Within r2SCAN with half a core hole, an O atom (neighbours Zn at 1.92 Å (which has 4 O), In at 2.06 Å (5 O), In at 2.14 Å (6 O)) in amorphous In-Ga-Zn oxide (In:Ga:Zn = 10:1:1) (defect-free, quenched sample 3, rearranged to a lower form, 1 eV broadening, energy scale calibrated to ZnO's measured peak) (remark: not checked against measurements; a learned potential made the glass) is found to have a peak cross-section of the O K-edge absorption (1st of 3 peaks) of 0.80 Mb, a peak cross-section of the O K-edge absorption (2nd of 3 peaks) of 1.02 Mb and a peak cross-section of the O K-edge absorption (3rd of 3 peaks) of 0.45 Mb.
Within r2SCAN with half a core hole, an O atom (neighbours Ga at 1.96 Å (which has 5 O), In at 2.11 Å (6 O), In at 2.19 Å (6 O), In at 2.27 Å (5 O); 2.09 Å from the defect) at an O vacancy (charge 0; the missing O was bonded to 2 In and 2 Ga; nearest metals Ga at 1.3 Å, In at 1.9 Å, In at 2.2 Å, Ga at 2.6 Å and Ga at 3.6 Å) in a-InGaO (In:Ga = 1:1) (1 eV broadening, energy scale calibrated to ZnO's measured peak) (remark: not checked against measurements; a learned potential made the glass) is found to have a peak cross-section of the O K-edge absorption (1st of 3 peaks) of 1.02 Mb, a peak cross-section of the O K-edge absorption (2nd of 3 peaks) of 0.88 Mb and a peak cross-section of the O K-edge absorption (3rd of 3 peaks) of 0.90 Mb.
Within LAK with a full core hole on r2SCAN geometries, an O atom (neighbours In at 2.17 Å (which has 5 O), In at 2.18 Å (4 O), In at 2.26 Å (6 O), In at 2.30 Å (6 O); 3.77 Å from the defect) at an O vacancy (charge 0; the missing O was bonded to 2 In and 1 Zn; nearest metals In at 1.5 Å, In at 1.9 Å, Zn at 2.1 Å, Zn at 3.6 Å and In at 3.6 Å) in a-InZnO (In:Zn = 2:1) (1 eV broadening, energy scale calibrated to ZnO's measured peak) (remark: not checked against measurements; a learned potential made the glass; includes a lasting rearrangement of the glass) is found to have a peak cross-section of the O K-edge absorption (1st of 2 peaks) of 0.99 Mb and a peak cross-section of the O K-edge absorption (2nd of 2 peaks) of 0.76 Mb.
An O atom (neighbours Zn at 1.91 Å (which has 4 O), Zn at 1.95 Å (5 O), In at 2.05 Å (5 O)) in amorphous indium gallium zinc oxide with an atomic ratio of In:Ga:Zn = 2:2:1 (defect-free, quenched sample 5, rearranged to a lower form, 1 eV broadening, energy scale calibrated to ZnO's measured peak) was studied in LAK with a full core hole on r2SCAN geometries (remark: not checked against measurements; a learned potential made the glass), where its peak cross-section of the O K-edge absorption (1st of 4 peaks) equals 0.85 Mb, its peak cross-section of the O K-edge absorption (2nd of 4 peaks) equals 0.72 Mb, its peak cross-section of the O K-edge absorption (3rd of 4 peaks) equals 0.58 Mb and its peak cross-section of the O K-edge absorption (4th of 4 peaks) equals 0.38 Mb.
An O atom (neighbours Ga at 1.95 Å (which has 5 O), Zn at 2.11 Å (3 O), In at 2.34 Å (5 O), In at 2.36 Å (6 O), In at 2.46 Å (5 O); 2.1 Å from the defect) at an O vacancy (charge 0; the missing O was bonded to 2 In and 1 Zn; nearest metals Zn at 1.3 Å, In at 2.1 Å, In at 2.2 Å, Ga at 2.9 Å and Ga at 3.0 Å) in amorphous indium gallium zinc oxide with an atomic ratio of In:Ga:Zn = 2:1:3 (1 eV broadening, energy scale calibrated to ZnO's measured peak) was studied in r2SCAN with a full core hole (remark: not checked against measurements; a learned potential made the glass), where its peak cross-section of the O K-edge absorption (1st of 3 peaks) equals 1.06 Mb, its peak cross-section of the O K-edge absorption (2nd of 3 peaks) equals 0.74 Mb and its peak cross-section of the O K-edge absorption (3rd of 3 peaks) equals 0.48 Mb.
Within r2SCAN with half a core hole, an O atom (neighbours Zn at 1.92 Å (which has 4 O), In at 2.04 Å (4 O), In at 2.11 Å (5 O); 3.0 Å from the defect) at an O vacancy (charge 0; the missing O was bonded to 2 In and 1 Ga; nearest metals Ga at 1.6 Å, In at 1.8 Å, In at 2.4 Å, Ga at 3.4 Å and In at 3.6 Å) in amorphous InGaZnO4 of low density (4.75 g/cm³) (1 eV broadening, energy scale calibrated to ZnO's measured peak) (remark: not checked against measurements; a learned potential made the glass) is found to have a peak cross-section of the O K-edge absorption (1st of 4 peaks) of 0.97 Mb, a peak cross-section of the O K-edge absorption (2nd of 4 peaks) of 0.99 Mb, a peak cross-section of the O K-edge absorption (3rd of 4 peaks) of 0.92 Mb and a peak cross-section of the O K-edge absorption (4th of 4 peaks) of 0.46 Mb.
Within r2SCAN with a full core hole, an O atom (of a hydroxyl; neighbours Ga at 1.92 Å (which has 4 O), Ga at 2.17 Å (5 O), In at 2.37 Å (6 O); H at 0.994 Å; 0.99 Å from the defect) at interstitial H (charge +1; as a hydroxyl; nearest metals Ga at 2.2 Å, Ga at 2.5 Å, In at 2.7 Å, In at 2.8 Å and Ga at 2.8 Å) in amorphous In-Ga oxide (In:Ga = 2:1) (1 eV broadening, energy scale calibrated to ZnO's measured peak) (remark: not checked against measurements; a learned potential made the glass) is found to have a peak cross-section of the O K-edge absorption (1st of 2 peaks) of 1.31 Mb and a peak cross-section of the O K-edge absorption (2nd of 2 peaks) of 1.39 Mb.
An O atom (neighbours Zn at 2.11 Å (which has 4 O), In at 2.14 Å (6 O), In at 2.23 Å (5 O), In at 2.26 Å (5 O)) in a-InZnO (In:Zn = 1:1) (defect-free, quenched sample 7, 1 eV broadening, energy scale calibrated to ZnO's measured peak) was studied in r2SCAN with a full core hole (remark: not checked against measurements; a learned potential made the glass), where its peak cross-section of the O K-edge absorption (1st of 3 peaks) equals 1.07 Mb, its peak cross-section of the O K-edge absorption (2nd of 3 peaks) equals 0.69 Mb and its peak cross-section of the O K-edge absorption (3rd of 3 peaks) equals 0.45 Mb.